First-principles data

1. MoRe3S4Te4 (space group R3m, #160), point defect V_{S}⁰ (next to 1 Mo and 2 Re), pure-element reservoirs, 24-atom supercell: PW91 (remark: doubtful: it includes the strain energy of another functional's geometry) defect formation energy 3.86 eV
2. CoNi3Si8 (space group C2/m), neutral Ni vacancy (site 1 of 2), 36-atom cell, from the pure elements: DFT (PBE) defect formation energy 2.47 eV
3. HfNbCrN3 (space group P3m1, #156), point defect V_{N}⁰ (next to 3 Cr), pure-element reservoirs, 24-atom supercell: DFT (PBE) (remark: doubtful: the cells may differ in a second way, such as a distortion that only some of them made, so their differences needn't come from the stated change) defect formation energy 0.66 eV
4. Hf3ZrO8 (space group P-42m), neutral O vacancy (next to 2 Hf), 24-atom cell, from the pure elements: DFT (PBEsol) (remark: doubtful: it includes the strain energy of another functional's geometry) defect formation energy 6.49 eV